DFT results

With r2SCAN+rVV10 shifted to the HSE06 gap, we obtain for monoclinic NdTbBr5 (space group P2_1/m, monoclinic) a refractive index at long wavelengths of 2.36, an electronic permittivity of 5.56, a refractive index at 589 nm of 2.03, a birefringence at long wavelengths of 0.342, a birefringence at 589 nm of 0.418 and an onset of direct absorption at 1 per μm of 1.09 eV. With HSE06, we obtain for orthorhombic SrCoN (space group Pnma, orthorhombic) a theoretical band gap of 0.00 eV. With r2SCAN, we obtain for trigonal TlMnRuO6 (space group P312, trigonal) an electrons per atom (filled shells, Ru 4d) of 5.5, a band centre from the valence band top (filled shells, Ru 4d) of -4.13 eV, an electrons per atom (filled shells, O 2p) of 4.8 and a band centre from the valence band top (filled shells, O 2p) of -3.27 eV. With r2SCAN, we obtain for tetragonal Fe4Au (space group I4/m, tetragonal) a permittivity at 633 nm (ε1) of -7.3 and a permittivity at 633 nm (ε2) of 16. With r2SCAN, we obtain for rhombohedral BaSr2Zn9 (space group R-3m, rhombohedral) a plasma frequency of 4.33 eV, a rms Fermi velocity of 6.10 ×10⁵ m/s, a resistivity times mean free path of 17.1 ×10⁻¹⁶ Ω m², a lowest plasma frequency of 3.75 eV, a highest plasma frequency of 4.59 eV and a resistivity times mean free path along best axis of 15.4 ×10⁻¹⁶ Ω m². Calculations on orthorhombic BaCeAgSe3 (space group Cmcm, orthorhombic) with r2SCAN+rVV10 yield an other spins edge below the valence band top of 1.07 eV and an other spins edge above the conduction band bottom of 0.12 eV. Calculations on orthorhombic Ca4Ga3Si (space group Pmm2, orthorhombic) with r2SCAN yield a states at the Fermi level of 0.54 per eV per atom. With r2SCAN, we obtain for tetragonal Sc3Cu2In (space group P4/mmm, tetragonal) an interband ε2 (3 eV) of 11 and an interband ε2 (5 eV) of 9.3. With r2SCAN+rVV10, we obtain for monoclinic TlHgSnBr5 (space group C2/c, monoclinic) a volume of 35.2 Å³/atom. With r2SCAN + spin-orbit coupling, we obtain for triclinic (HCl)(Cl2) (space group P-1, triclinic) a r2SCAN gap with the coupling of 2.81 eV. With r2SCAN+rVV10, we obtain for tetragonal K2LiSbS4 (space group I-42m, tetragonal) a nearest neighbours (Sb–S) of 2.35 Å, a nearest neighbours (Li–S) of 2.56 Å and a nearest neighbours (K–S) of 3.23 Å. Calculations on rhombohedral In3CrS6 (space group R3, rhombohedral) with r2SCAN yield a nearest neighbours (Cr–S) of 2.43 Å and a nearest neighbours (In–S) of 2.55 Å. Calculations on Sc3IrO (space group R-3c) with r2SCAN yield a mean Bader basin volume (Sc) of 11.0 Å³, a mean Bader basin volume (Ir) of 35.7 Å³ and a mean Bader basin volume (O) of 11.9 Å³. Calculations on Y3Co2Ge4 (space group C2/m) with r2SCAN yield a states at the Fermi level per eV per atom of its element (Y 4d) of 0.36, a states at the Fermi level per eV per atom of its element (Co 3d) of 0.58, a states at the Fermi level per eV per atom of its element (Ge 4s) of 0.026 and a states at the Fermi level per eV per atom of its element (Ge 4p) of 0.16. With r2SCAN+U shifted to the HSE06 gap, we obtain for Li3MnO2F2 (space group Cmmm) a refractive index at long wavelengths of 1.72, an electronic permittivity of 2.97, a refractive index at 589 nm of 1.75, a birefringence at long wavelengths of 0.291, a birefringence at 589 nm of 0.323 and a Abbe number of 36. With r2SCAN, we obtain for tetragonal Nb2NiIr (space group P4/mmm, tetragonal) a unscreened plasma energy of free electrons of 6.58 eV, a least unscreened plasma energy over polarisations of 6.52 eV, a lowest plasmon of 13.74 eV, a plasmonic quality −ε1/ε2 at 633 nm of 0.12, a sunlight absorbed by an opaque piece of 34 % and a daylight through a 10 nm film of 13 %. With r2SCAN shifted to the HSE06 gap, we obtain for tetragonal RbZn4As2P (space group P4/mmm, tetragonal) a refractive index at 589 nm (across c) of 3.59 and a refractive index at 589 nm (along c) of 3.44. Calculations on LaPd2Au (space group P4/mmm) with r2SCAN yield a theoretical band gap with spin-orbit coupling of 0.00 eV. Calculations on triclinic C10H8N2O4Zn (space group P-1, triclinic) with r2SCAN+rVV10 yield a mean Bader basin volume (N) of 10.0 Å³, a mean Bader basin volume (H) of 6.0 Å³, a mean Bader basin volume (Zn) of 9.2 Å³, a mean Bader basin volume (C) of 10.1 Å³ and a mean Bader basin volume (O) of 14.3 Å³. Calculations on triclinic PtSi4P4 (space group P1, triclinic) with r2SCAN yield a hydrostatic bulk modulus of 106 GPa. With r2SCAN, we obtain for WRh2Pt (space group Amm2) a colour CIELAB (L*) of 83, a colour CIELAB (a*) of 1, a colour CIELAB (b*) of -3 and a colour CIELAB (C*) of 3. Calculations on monoclinic K3UO4 (space group P2/c, monoclinic) with r2SCAN+U yield a largest spin moment within a sphere of 0.88 μB. With r2SCAN shifted to the HSE06 gap + spin-orbit coupling, we obtain for orthorhombic ordered RbI0.8Cl0.2 (space group Immm, orthorhombic) a refractive index at long wavelengths of 1.68, an electronic permittivity of 2.81, a refractive index at 589 nm of 1.71, a birefringence at long wavelengths of 0.004, a birefringence at 589 nm of 0.005 and a Abbe number of 28. Calculations on hexagonal Y3ZnAl3Sn2 (space group P-62m, hexagonal) with r2SCAN yield a colour CIELAB (L*) of 80, a colour CIELAB (a*) of -1, a colour CIELAB (b*) of 1 and a colour CIELAB (C*) of 1.